Computed values

compound	symmetry	case	method	remark	result
Al₂AsP	P3m1	-	GGA-PBE	-	min. optical phonon freq. at Γ (imag. as negative) 87.80 cm-1; one-third of the trace of the high-frequency dielectric tensor 8.812
SrZnAsF	P4/nmm	-	GGA-PBEsol	-	min. optical phonon freq. at Γ (imag. as negative) 75.25 cm-1
YGa₂	P6/mmm	-	GGA-PBEsol	doubtful: two programs disagree under PBEsol	min. optical phonon freq. at Γ (imag. as negative) 44.19 cm-1
Al3PAsSb	P3m1	at 8 GPa	PET-MAD-S 1.6 (machine-learned potential)	-	min. optical phonon freq. at Γ (imag. as negative) 49.42 cm-1
MgTl₂As₂	R3̄m	-	PBE+D3(BJ)	doubtful	min. optical phonon freq. at Γ (imag. as negative) 34.72 cm-1
RuGe	Pm3̄m	uniaxial strain ∥ [001]: +2.4%	PET-OMat-S (machine-learned potential)	-	min. optical phonon freq. at Γ (imag. as negative) 148.0 cm-1
Mg₃ZnS₄	Cmmm	-	PBE+D3	-	min. optical phonon freq. at Γ (imag. as negative) 88.48 cm-1
CsKMgS₂	P4̄m2	-	r²SCAN	-	min. optical phonon freq. at Γ (imag. as negative) 34.37 cm-1
AgRu	P6̄m2	-	r²SCAN	-	min. optical phonon freq. at Γ (imag. as negative) 86.31 cm-1
ZnAlC	F4̄3m	-	MACE-MPA-0 (machine-learned potential)	-	min. optical phonon freq. at Γ (imag. as negative) 52.57 cm-1
Pb₆Sn₂Se₇Te	Pm	-	PET-OMAD-S (machine-learned potential)	-	min. optical phonon freq. at Γ (imag. as negative) 19.56 cm-1
Pb₂SnTiO₆	I4mm	-	GGA-PBEsol	-	min. optical phonon freq. at Γ (imag. as negative) -70.28 cm-1; one-third of the trace of the high-frequency dielectric tensor 6.838; zero-frequency electronic refractive index (directional average) 2.615; double refraction (ne − no) -0.036